According to PBE, Cu3Sn in Pmmn (-1.6% biaxial strain in the (001) plane) has a largest Cu–ligand distance in the first coordination shell of 3.108 Å and an ε⊥ (normal to the (001) plane) of 2.270 %. According to PBEsol, monoclinic NiCu7 in C2/m (under biaxial strain of +2.4% in the (001) plane) has a largest Cu–ligand distance in the first coordination shell of 2.608 Å and an ε⊥ (normal to the (001) plane) of -1.756 %. At the PBEsol level, orthorhombic CaMgCuO3 in Imm2 (under an applied pressure of 8 GPa) shows a largest Cu–ligand distance in the first coordination shell of 1.935 Å and a change in cell volume of -5.552 %. At the PBE level, orthorhombic AgCuAs2S2 in Pmn2_1 (under biaxial strain of -2% in the (010) plane) shows a largest Cu–ligand distance in the first coordination shell of 2.430 Å and an ε⊥ (normal to the (010) plane) of 1.695 %.